DFT results

With DD-RSH-CAM, we obtain for Cd incorporated on the Sb sublattice in rhombohedral Sb2Te3 (remark: this method missed its lab check) a maximum stable charge state, q_max of 0.00 e and a lowest charge state that is stable of -1 e. With r2SCAN+rVV10 with HSE06 band edges, we obtain for Ca incorporated on the Mo sublattice in rhombohedral MoS2 (remark: a further charge may be stable) a maximum stable charge state, q_max of 0.00 e and a lowest charge state that is stable of -2 e. With DD-RSH-CAM, we obtain for Li incorporated on the B sublattice in cubic BAs a maximum stable charge state, q_max of 1 e and a lowest charge state that is stable of -2 e. Calculations on Pt at an interstitial site in zinc-blende ZnS with r2SCAN with HSE06 band edges (remark: a lower state may be missing; a further charge may be stable) yield a maximum stable charge state, q_max of 2 e and a lowest charge state that is stable of 0.00 e. With DD-RSH-CAM, we obtain for Nb incorporated on the Ge sublattice in ordered GeSe0.75S0.25 in P-1 (an ordered alloy, on the 2i site with 1 S + 2 Se neighbours at a mean 2.53 Å) (remark: a charge may not be stable) a maximum stable charge state, q_max of 2 e. Calculations on Ni incorporated on the Ge sublattice in ordered GeSe0.25S0.75 in P-1 (an ordered alloy, on the 2i site with 3 S neighbours at a mean 2.44 Å) with r2SCAN+rVV10 with HSE06 band edges (remark: this method missed its lab check) yield a maximum stable charge state, q_max of 0.00 e and a lowest charge state that is stable of -2 e. Calculations on Se on O's site in YAG (Y3Al5O12) in Ia-3d with DD-RSH-CAM (remark: a further charge may be stable; the carriers may be the host's own; a charge may not be stable) yield a maximum stable charge state, q_max of 6 e. With r2SCAN with HSE06 band edges, we obtain for Ca incorporated on the Zr sublattice in ZrSiO4 in I41/amd (remark: a further charge may be stable) a maximum stable charge state, q_max of 0.00 e and a lowest charge state that is stable of -2 e.